DFT results

## Sn8TlLi6Br24 in No. 2
HSEsol results
formation energy: -1.03 eV/atom

## Ca2Li2IF5 in No. 129
G0W0@r²SCAN results
computed excess of the least direct gap over the band gap by G0W0, before the exciton: 0.21 eV

## trigonal zirconium molybdate in No. 163
r²SCAN+rVV10 results
formation energy: -2.54 eV/atom

## VCu2CsS4 in No. 40
r²SCAN+rVV10 results
volume: 23.3 Å³/atom

## pyrochlore tungsten trioxide
r²SCAN+U results
shear modulus: 111 GPa
Young's modulus: 262 GPa

## Ta4Co3Au2 in I4/mmm, (001) surface
RPBE results
remark: on (001), nearest to Au
barrier to splitting gaseous H2O in RPBE: 1.67 eV
transition-state energy for splitting H2O in RPBE: 1.67 eV

## Al19Co8Li9 in No. 162, compare: mixture
RPBE results
band gap in RPBE: 0.00 eV

## InLaSrBaO5 in No. 62, (001) face
r2SCAN meta-GGA results
surface energy: 0.84 J/m2

## HfAs2O5 in No. 60
r2SCAN meta-GGA results
density: 5.95 g/cm³
energy above competing phases: 67 meV/atom
cohesive energy: 5.44 eV/atom

## Ti2Ta4C5 in C2/m
r2SCAN meta-GGA results
shear modulus: 182 GPa
Young's modulus: 444 GPa

## aeschynite-type calcium metatantalate
r2SCAN meta-GGA results
bulk modulus: 141 GPa

## Ti2ZrCa3N6 in No. 59
r2SCAN meta-GGA results
formation energy: -1.60 eV/atom

## WTa2C3 in No. 164, (10-12) face
r2SCAN meta-GGA results
surface energy: 1.42 J/m2

## Bi4BaLi2O12 in No. 12
r²SCAN+rVV10 results
shear modulus: 35.7 GPa
Young's modulus: 92.9 GPa

## AlGa6As4Te4 in No. 216
r²SCAN+rVV10 results
bulk modulus: 49 GPa

## TiNiGe in Pnma, (210) surface, no spin
r2SCAN meta-GGA results
surface energy: 1.88 J/m2